HoCsSe2 (R-3m) by PET-OMat-S (machine-learned potential) → formation energy -1.72 eV per atom
C18H14N2O2Se2 (P21/c, no. 14) by HSE06+D3(BJ) → computed smallest direct gap 2.525 eV
Ag5Au2 (I4/mmm, no. 139) by rMS-RPBEl → formation energy -0.02 eV per atom
silicon disulfide (Pa-3, no. 205) by B3LYP (remark: doubtful: the k-mesh, or the interpolation on it, may be too coarse) → computed smallest direct gap 0.409 eV
RuCu3Al6 (P3m1, no. 156) by HSEsol → volume 14.7 Å³ per atom
MgMo5Se8 (F-43m, no. 216) by HSE06 → computed band gap 0.78 eV
calcium orthostannate (Pbam, no. 55), (010)-plane biaxial strain: +3%, cell clamped out of plane by PBEsol+D3(BJ) → energy relative to the unstrained cell 21.62 meV/atom, mean in-plane stress, positive in tension 8.319 GPa
Hf5C4Se (R-3m) by SevenNet-0 (machine-learned potential) → lowest optical phonon at the zone centre (negative if imaginary) 55.84 cm⁻¹
Ge3S4Te2 (P3m1, no. 156), (0001)-plane biaxial strain: +1% by rev-vdW-DF2 → computed band gap 0.00 eV
KInS2 (Pna21) by HSE06 → onset of strong absorption (10 per μm) 3.849 eV, reflectance at 589 nm 13.68 %, refractive index at 589 nm 2.174, extinction coefficient at 589 nm 0.000, refractive index at 193 nm 2.538, extinction coefficient at 193 nm 1.484
Cr2Se2ClI (Pmm2, no. 25), (001)-plane biaxial strain: +3% by GW (G0W0 from r2SCAN) → computed band gap 1.41 eV
Mg2SnSiAs4 (I-4, no. 82), (100)-plane biaxial strain: +1% by r2SCAN → mean electron effective mass 0.13 electron masses
Ni9GeSb2 (P4/mmm, no. 123), uniaxially strained by -3% along [001] by r2SCAN → lattice constant a 3.690 Å, lattice constant c 10.54 Å, density 9.767 g/cm³, mean distance to the nearest neighbour 2.526 Å, shortest distance from Sb to its first shell of neighbours 2.586 Å, longest distance from Sb to its first shell of neighbours 2.609 Å
Mo2IrNiSi2 (F-43m, no. 216) by PET-OMat-S (machine-learned potential) → volume 15.6 Å³ per atom
Mn5Pb2Al (I4/mmm, no. 139) by PBEsol → density 9.626 g/cm³, mean distance to the nearest neighbour 2.601 Å
RbFeCl3 (Pm-3m), +0.75% uniaxial strain along [001] by HSE06 → net magnetic moment 0.00 μB per atom